DFT results

The band of the bend of CH bonded to two C (mixed with the skeletal bend at C bonded to two C and Si; the 8th highest in wavenumber of 9 such; one mode per cell) at the reacting site after the step N-H* + SiPh(OMe)3 → N-SiPh(OMe)2* + MeOH on β-Si<sub>3</sub>N<sub>4</sub>(0001) covered with NH<sub>2</sub> (6.0 nm⁻²) and NH (6.0 nm⁻²) (1.5 nm² supercell) was studied in GGA-PBEsol (remark: not checked against measurements; the product may have lower forms), where its infrared intensity per cell for polarization perpendicular to the surface equals 7.3 km/mol.